{"formula": "reaction Rh(cod)(Cp)* → Rh(cyclo[CCHCHCHCH])(cod)* + H* on Rh(211) precovered with 11.2 H per nm²", "case": "1.78 nm² cell, cod: 1,5-cyclooctadiene", "xc": "harmonic transition-state theory on rev-vdW-DF2", "remark": "this method missed its lab check on clean surfaces' barriers; an adsorbate's ring lies on the surface, and has nearly left its metal; may be too fast, as any rise to the separated fragments isn't counted", "log10 k_fwd (s⁻¹) at 200 °C": 2.3, "log10 k_fwd (s⁻¹) at 300 °C": 4.1, "log10 k_fwd (s⁻¹) at 400 °C": 5.4}
{"formula": "CCHCH2CHCCHCH2CO* dissociation to CCHCH2CHCCHCHCO* + H* at the (111) surface of platinum", "xc": "harmonic transition-state theory on rev-vdW-DF2", "remark": "this method missed its lab check on barriers", "log10 k_fwd (s⁻¹) at 200 °C": 5.4, "log10 k_fwd (s⁻¹) at 300 °C": 6.8, "log10 k_fwd (s⁻¹) at 400 °C": 7.7, "log10 of the reverse reaction rate per site in s⁻¹ at unit coverages and 300 °C": 3.9}
{"formula": "COH* dissociation into OH* and C* on the Al-terminated Ni2Al3(10-11) surface", "xc": "harmonic transition-state theory on optB88-vdW//rev-vdW-DF2", "remark": "the same calculation in rev-vdW-DF2 missed its lab check on barriers", "log10 k_fwd (s⁻¹) at 200 °C": 11.5, "log10 k_fwd (s⁻¹) at 300 °C": 11.6, "log10 k_fwd (s⁻¹) at 400 °C": 11.7, "log10 of the reverse reaction rate per site in s⁻¹ at unit coverages and 300 °C": -8.5}
{"formula": "the reaction Ru(dmbd)(CO)3* → Ru(dmbd)(CO)2* + CO* on Al-terminated RuAl(100) precovered with 22.3 Ru per nm²", "case": "1.61 nm² cell, dmbd: 2,3-dimethylbutadiene", "xc": "harmonic transition-state theory on optB88-vdW//rev-vdW-DF2", "remark": "the same calculation in rev-vdW-DF2 missed its lab check on clean surfaces' barriers; an adsorbed state may be short-lived; it may split as it lands; the search may have missed a lower arrangement of the layer; may be too fast, as any rise to the separated fragments isn't counted", "log10 k_fwd (s⁻¹) at 200 °C": 11.5, "log10 k_fwd (s⁻¹) at 300 °C": 11.8, "log10 k_fwd (s⁻¹) at 400 °C": 12.0}
{"formula": "bond-breaking step HCOOH* → COOH* + hydrogen adatom on molybdenum (321) with a preadsorbed C6H6 density of 1.2 nm⁻²", "case": "periodic surface cell of 1.67 square nanometres", "xc": "harmonic transition-state theory on RPBE//rev-vdW-DF2", "log10 k_fwd (s⁻¹) at 200 °C": 9.3, "log10 k_fwd (s⁻¹) at 300 °C": 9.9, "log10 k_fwd (s⁻¹) at 400 °C": 10.4, "log10 of the reverse reaction rate per site in s⁻¹ at unit coverages and 300 °C": 4.8}
{"formula": "CH3CHCHC* → CH3CCHC* + H* on Co/Si-terminated CoSi2(110)", "xc": "harmonic transition-state theory on RPBE//rev-vdW-DF2", "log10 k_fwd (s⁻¹) at 200 °C": 6.1, "log10 k_fwd (s⁻¹) at 300 °C": 7.3, "log10 k_fwd (s⁻¹) at 400 °C": 8.1, "log10 of the reverse reaction rate per site in s⁻¹ at unit coverages and 300 °C": 9.1}
{"formula": "reaction Ru(C2H5)Cp(CO)2* + O* → Ru(cyclo[CCHCHCHCH])(C2H5)(CO)2* + OH* on Ru(0001) precovered with 5.0 O per nm²", "case": "periodic surface cell of 1.59 square nanometres", "xc": "harmonic transition-state theory on optB88-vdW//rev-vdW-DF2", "remark": "the same calculation in rev-vdW-DF2 missed its lab check on clean surfaces' barriers; may be too fast, as any rise to the separated fragments isn't counted", "log10 of the forward rate constant in s⁻¹ at 200 °C, per site at unit coverages": 2.9, "log10 of the forward rate constant in s⁻¹ at 300 °C, per site at unit coverages": 4.5, "log10 of the forward rate constant in s⁻¹ at 400 °C, per site at unit coverages": 5.7}
{"formula": "the reaction Sc(N(CH3)2)3* → Sc(N(CH3)2)2* + N(CH3)2* on Al/Sc-terminated Al3Sc(111) precovered with 6.9 CH3 per nm²", "case": "2.03 nm² cell", "xc": "harmonic transition-state theory on r2SCAN+rVV10//rev-vdW-DF2", "remark": "the same calculation in rev-vdW-DF2 missed its lab check on clean surfaces' barriers; getting through the layer probably has a higher barrier; may be too fast, as any rise to the separated fragments isn't counted", "log10 k_fwd (s⁻¹) at 200 °C": 2.8, "log10 k_fwd (s⁻¹) at 300 °C": 4.1, "log10 k_fwd (s⁻¹) at 400 °C": 5.0, "log10 of the reactive sticking probability at 300 °C, assuming no blocking by the layer": -2.7}
{"formula": "COH* → CO* + H* on Hf/N-terminated HfN(100)", "xc": "harmonic transition-state theory on rev-vdW-DF2", "remark": "this method missed its lab check on barriers", "log10 k_fwd (s⁻¹) at 200 °C": 5.4, "log10 k_fwd (s⁻¹) at 300 °C": 6.7, "log10 k_fwd (s⁻¹) at 400 °C": 7.6, "log10 of the reverse reaction rate per site in s⁻¹ at unit coverages and 300 °C": -8.1}
{"formula": "Ir(CH2CHCH2)3* → Ir(CH2CHCH2)2* + CH2CHCH2* on Ir(211) precovered with 5.5 H atoms/nm²", "case": "periodic surface cell of 1.82 square nanometres", "xc": "harmonic transition-state theory on rev-vdW-DF2", "remark": "this method missed its lab check on clean surfaces' barriers; may be too fast, as any rise to the separated fragments isn't counted", "log10 k_fwd (s⁻¹) at 200 °C": 10.2, "log10 k_fwd (s⁻¹) at 300 °C": 10.7, "log10 k_fwd (s⁻¹) at 400 °C": 11.0}
{"formula": "conversion of adsorbed NiCl2 and adsorbed hydrogen into adsorbed NiCl and adsorbed HCl on Ni(111)", "xc": "harmonic transition-state theory on optB88-vdW//rev-vdW-DF2", "remark": "the same calculation in rev-vdW-DF2 missed its lab check on barriers; the saddle is only one stage's, and another may be higher; DFT didn't follow the whole path", "log10 of the forward rate constant in s⁻¹ at 200 °C, per site at unit coverages": -4.4, "log10 of the forward rate constant in s⁻¹ at 300 °C, per site at unit coverages": -1.0, "log10 of the forward rate constant in s⁻¹ at 400 °C, per site at unit coverages": 1.4, "log10 of the reverse reaction rate per site in s⁻¹ at unit coverages and 300 °C": 12.4}
{"formula": "the reaction Al(CH3CH(CH2)CH3)3* → Al(CH3CH(CH2)CH3)2* + CH3CH(CH2)CH3* on Al-terminated θ-CuAl2(001) precovered with 7.1 Cl per nm²", "case": "1.83 nm² cell", "xc": "harmonic transition-state theory on rev-vdW-DF2", "remark": "this method missed its lab check on clean surfaces' barriers; the surface itself rearranges; it may split as it lands; the layer rearranges into a higher form than its reference, and a lower one may exist; may be too fast, as any rise to the separated fragments isn't counted", "log10 k_fwd (s⁻¹) at 200 °C": 0.3, "log10 k_fwd (s⁻¹) at 300 °C": 2.2, "log10 k_fwd (s⁻¹) at 400 °C": 3.5}
{"formula": "reaction Pt(CH3)3(Cp)* → Pt(CH2)(CH3)2(Cp)* + H* on Si-terminated PtSi(011) (axes b < a < c) precovered with 17.7 Pt per nm²", "case": "periodic surface cell of 1.58 square nanometres", "xc": "harmonic transition-state theory on rev-vdW-DF2", "remark": "this method missed its lab check on clean surfaces' barriers; an adsorbed state may be short-lived; the barrier may be far too high, as the path may not begin at the reactant's lowest pose; may be too fast, as any rise to the separated fragments isn't counted", "log10 k_fwd (s⁻¹) at 200 °C": 7.9, "log10 k_fwd (s⁻¹) at 300 °C": 8.9, "log10 k_fwd (s⁻¹) at 400 °C": 9.6}
{"formula": "MoOCl(a) → MoO(a) + Cl(a) on Si-terminated Mo3Si(110) predosed to a coverage of 11.8 O atoms/nm²", "case": "periodic surface cell of 1.35 square nanometres", "xc": "harmonic transition-state theory on optB88-vdW//rev-vdW-DF2", "remark": "the same calculation in rev-vdW-DF2 missed its lab check on clean surfaces' barriers; the surface itself rearranges; the layer rearranges into a higher form than its reference, and a lower one may exist; the layer has a lower arrangement that the search missed; the barrier may be too high, as the path starts above the reactants' lowest state", "log10 k_fwd (s⁻¹) at 200 °C": -5.4, "log10 k_fwd (s⁻¹) at 300 °C": -2.3, "log10 k_fwd (s⁻¹) at 400 °C": -0.2}
{"formula": "reaction Ti(CH3CH(CH3)O)4* → Ti(CH3CH(CH3)O)3(CH3C(CH3)O)* + H* on Si-terminated C54-TiSi2(111) precovered with 7.7 Cl per nm²", "case": "periodic surface cell of 1.82 square nanometres", "xc": "harmonic transition-state theory on rev-vdW-DF2", "remark": "this method missed its lab check on clean surfaces' barriers; the surface itself rearranges; an adsorbed state may be short-lived; the layer rearranges into a higher form than its reference, and a lower one may exist; may include a further rebuilding of the surface; may be too fast, as any rise to the separated fragments isn't counted", "log10 k_fwd (s⁻¹) at 200 °C": -3.3, "log10 k_fwd (s⁻¹) at 300 °C": -1.0, "log10 k_fwd (s⁻¹) at 400 °C": 0.7}
{"formula": "bond scission in SiCl3CH2CHCH2* to give CH2CHCH2* and SiCl3* on NiSi(010) with a mixed Ni–Si termination (axis convention b < a < c)", "xc": "harmonic transition-state theory on optB88-vdW//rev-vdW-DF2", "remark": "the same calculation in rev-vdW-DF2 missed its lab check on barriers; DFT didn't follow the whole path", "log10 k_fwd (s⁻¹) at 200 °C": 1.7, "log10 k_fwd (s⁻¹) at 300 °C": 3.5, "log10 k_fwd (s⁻¹) at 400 °C": 4.8, "log10 of the reverse reaction rate per site in s⁻¹ at unit coverages and 300 °C": 1.7, "common logarithm of the reaction probability per molecule striking the surface from the gas at 300 °C": 0.0}
{"formula": "the reaction Zr(CH3)2* + H* → Zr(CH3)* + CH4* on Al-terminated D023-ZrAl3(110)", "xc": "harmonic transition-state theory on rev-vdW-DF2", "remark": "this method missed its lab check on barriers; the saddle is only one stage's, and another may be higher; DFT didn't follow the whole path", "log10 of the forward rate constant in s⁻¹ at 200 °C, per site at unit coverages": 4.3, "log10 of the forward rate constant in s⁻¹ at 300 °C, per site at unit coverages": 6.0, "log10 of the forward rate constant in s⁻¹ at 400 °C, per site at unit coverages": 7.2, "log10 of the reverse reaction rate per site in s⁻¹ at unit coverages and 300 °C": 5.4}
{"formula": "reaction Al(iPr-amd)(C2H5)* → Al(C2H5)* + iPr-amd* on Al/Cu-terminated η2-CuAl(001) (axes b < c < a)", "case": "iPr-amd: N,N'-diisopropylacetamidinate", "xc": "harmonic transition-state theory on r2SCAN+rVV10//rev-vdW-DF2", "remark": "the same calculation in rev-vdW-DF2 missed its lab check on barriers; a much lower path may exist", "log10 k_fwd (s⁻¹) at 200 °C": 0.0, "log10 k_fwd (s⁻¹) at 300 °C": 2.6, "log10 k_fwd (s⁻¹) at 400 °C": 4.4, "log10 of the reverse reaction rate per site in s⁻¹ at unit coverages and 300 °C": 5.1}
{"formula": "H transfer from adsorbed CH3NH2 to the Mo/Si-terminated tetragonal MoSi2(110) surface to give CH3NH* and H*", "xc": "harmonic transition-state theory on r2SCAN+rVV10//rev-vdW-DF2", "remark": "the same calculation in rev-vdW-DF2 missed its lab check on barriers", "log10 k_fwd (s⁻¹) at 200 °C": -1.3, "log10 k_fwd (s⁻¹) at 300 °C": 1.2, "log10 k_fwd (s⁻¹) at 400 °C": 3.0, "log10 of the reverse reaction rate per site in s⁻¹ at unit coverages and 300 °C": 1.9, "common logarithm of the reaction probability per molecule striking the surface from the gas at 300 °C": -3.6}
{"formula": "reaction TaHCp2* → TaH(Cp)* + (Cp)* on N-terminated ε-TaN(10-11)", "xc": "harmonic transition-state theory on rev-vdW-DF2", "remark": "this method missed its lab check on barriers; an adsorbate's ring lies on the surface, and has nearly left its metal", "log10 k_fwd (s⁻¹) at 200 °C": 6.9, "log10 k_fwd (s⁻¹) at 300 °C": 8.0, "log10 k_fwd (s⁻¹) at 400 °C": 8.7}
{"formula": "reaction SiH3N(CH3)2* → N(CH3)2* + SiH3* on Ni-terminated δ-Ni2Si(100) (axes b < a < c) precovered with 2.9 CH2CHCH2 per nm²", "case": "periodic surface cell of 1.05 square nanometres", "xc": "harmonic transition-state theory on optB88-vdW//rev-vdW-DF2", "remark": "the same calculation in rev-vdW-DF2 missed its lab check on clean surfaces' barriers; the layer rearranges into a higher form than its reference, and a lower one may exist; it may split as it lands; the barrier may be too high, as the path starts above the reactants' lowest state; may be too fast, as any rise to the separated fragments isn't counted", "log10 k_fwd (s⁻¹) at 200 °C": 0.4, "log10 k_fwd (s⁻¹) at 300 °C": 2.4, "log10 k_fwd (s⁻¹) at 400 °C": 3.8}
{"formula": "Si2Cl6* → SiCl2SiCl3* + Cl* on Co/Si-terminated CoSi(100) with 1.9 (EtCp) per nm² already adsorbed", "case": "periodic surface cell of 1.56 square nanometres", "xc": "harmonic transition-state theory on r2SCAN+rVV10//rev-vdW-DF2", "remark": "the same calculation in rev-vdW-DF2 missed its lab check on clean surfaces' barriers; the slab's lower magnetic state isn't used; may be too fast, as any rise to the separated fragments isn't counted", "log10 k_fwd (s⁻¹) at 200 °C": 11.2, "log10 k_fwd (s⁻¹) at 300 °C": 11.5, "log10 k_fwd (s⁻¹) at 400 °C": 11.7, "log10 of the reactive sticking probability at 300 °C, assuming no blocking by the layer": 0.0}
{"formula": "reaction Ti(CH3)Cl3* → TiCl3* + CH3* on Al-terminated Al3Ti(110) precovered with 7.1 CH3 per nm²", "case": "periodic surface cell of 1.4 square nanometres", "xc": "harmonic transition-state theory on r2SCAN+rVV10//rev-vdW-DF2", "remark": "the same calculation in rev-vdW-DF2 missed its lab check on clean surfaces' barriers; an adsorbed state may be short-lived; the layer has a lower arrangement that the search missed; the saddle has no imaginary mode on a rigid slab; the program warned about an electronic state; the search may have missed a lower arrangement of the layer; the layer is metastable; a lower path may have been missed; may be too fast, as any rise to the separated fragments isn't counted", "log10 k_fwd (s⁻¹) at 200 °C": -1.0, "log10 k_fwd (s⁻¹) at 300 °C": 1.3, "log10 k_fwd (s⁻¹) at 400 °C": 2.9}
{"formula": "the reaction Ni(tmeda)Cl2* → NiCl2* + tmeda* on Al/Ni-terminated NiAl(110) precovered with 3.0 CH3CH(CH2)CH3 per nm²", "case": "1.64 nm² cell, tmeda: tetramethylethylenediamine", "xc": "harmonic transition-state theory on RPBE//rev-vdW-DF2", "remark": "the path may rise further; only an estimate, as no saddle converged; may be too fast, as any rise to the separated fragments isn't counted; may be bound too weakly, as this method favours another spin; the reactant is unbound in this method, so this means little", "log10 k_fwd (s⁻¹) at 200 °C": -1.4, "log10 k_fwd (s⁻¹) at 300 °C": 1.0, "log10 k_fwd (s⁻¹) at 400 °C": 2.6}
{"formula": "reaction Ni(CH2CHCH2)(Cp)* → Ni(CH2CHCH2)* + (Cp)* on Si-terminated NiSi2(111) precovered with 5.2 I per nm²", "case": "periodic surface cell of 1.15 square nanometres", "xc": "harmonic transition-state theory on optB88-vdW//rev-vdW-DF2", "remark": "the same calculation in rev-vdW-DF2 missed its lab check on clean surfaces' barriers; DFT didn't follow the whole path; may be too fast, as any rise to the separated fragments isn't counted", "log10 k_fwd (s⁻¹) at 200 °C": 2.9, "log10 k_fwd (s⁻¹) at 300 °C": 4.7, "log10 k_fwd (s⁻¹) at 400 °C": 5.9}
{"formula": "CH2* → CH* + H* on Al/Rh-terminated RhAl(110) with 5.9 preadsorbed Al(CH3) per nm²", "case": "periodic surface cell of 1.01 square nanometres", "xc": "harmonic transition-state theory on optB88-vdW//rev-vdW-DF2", "remark": "the same calculation in rev-vdW-DF2 missed its lab check on clean surfaces' barriers; the surface itself rearranges; only an estimate, as no saddle converged", "log10 k_fwd (s⁻¹) at 200 °C": -0.9, "log10 k_fwd (s⁻¹) at 300 °C": 1.5, "log10 k_fwd (s⁻¹) at 400 °C": 3.2}
{"formula": "the reaction Co(CH3N(CH3)CH2CHN(CH3)CH3)Cl2* → CoCl2* + CH3N(CH3)CH2CHN(CH3)CH3* on Co(0001)", "xc": "harmonic transition-state theory on RPBE//rev-vdW-DF2", "log10 k_fwd (s⁻¹) at 200 °C": 12.0, "log10 k_fwd (s⁻¹) at 300 °C": 12.1, "log10 k_fwd (s⁻¹) at 400 °C": 12.2}
{"formula": "cyclo[CH(SiI2)CHCHCHCH]* → cyclo[CH(SiI)CHCHCHCH]* + I* on the Si-terminated ZrSi2(021) surface (axes c < a < b)", "xc": "harmonic transition-state theory on rev-vdW-DF2", "remark": "this method missed its lab check on barriers; the saddle is mainly another motion than the bond's breaking", "log10 k_fwd (s⁻¹) at 200 °C": 11.1, "log10 k_fwd (s⁻¹) at 300 °C": 11.4, "log10 k_fwd (s⁻¹) at 400 °C": 11.6, "log10 of the reverse reaction rate per site in s⁻¹ at unit coverages and 300 °C": 3.0}